Computed values

crystal  space group  experimental value  theory  remark  bulk/shear modulus ratio  longitudinal elastic wave velocity (v_l) [km s⁻¹]  shear wave velocity [km s⁻¹]  average elastic wave velocity v_m [km s⁻¹]  Debye temperature [K]  minimum lattice contribution to the thermal conductivity [W m⁻¹ K⁻¹]
SmNi2Si2  I4/mmm  -  DFT (r2SCAN)  metallic, and in good metals electrons carry most of the heat  1.83  5.89  3.31  3.68  442  1.1
Zr6PdPt  I4/mmm  -  DFT (r2SCAN)  metallic, and in good metals electrons carry most of the heat  2.42  4.67  2.41  2.70  293  0.70
monoclinic C8H13N2O5P  No. 7  -  r²SCAN+rVV10  -  2.25  4.02  2.12  2.37  342  1.1
Y8GaSb3Te4  R-3m  -  r²SCAN+rVV10  metallic, and in good metals electrons carry most of the heat  1.61  4.43  2.58  2.86  277  0.56
A-type Eu2O3  No. 164  Eu2O3 (phase not stated): longitudinal speed of sound 5181 m/s (from Debye sound velocity with bulk modulus 147 GPa and density 7.42 g/cm3, nuclear resonant inelastic scattering), transverse speed of sound 2.296 km/s (from Debye sound velocity with bulk modulus 147 GPa and density 7.42 g/cm3, nuclear resonant inelastic scattering)  DFT (r2SCAN)  -  2.41  5.01  2.59  2.89  355  0.96
orthorhombic SrPdAl2  No. 63  -  DFT (r2SCAN)  metallic, and in good metals electrons carry most of the heat  1.65  4.75  2.75  3.05  322  0.72
orthorhombic Sc6Cu5Ge  No. 71  -  DFT (r2SCAN)  metallic, and in good metals electrons carry most of the heat  2.25  5.35  2.83  3.16  364  0.92
tetragonal ZrCu2Al5  No. 139  -  DFT (r2SCAN)  metallic, and in good metals electrons carry most of the heat  1.54  6.81  4.01  4.45  537  1.4